[TASK] YCr2AlO6 [R3]: net spin moment = 0.60 Bohr magnetons per atom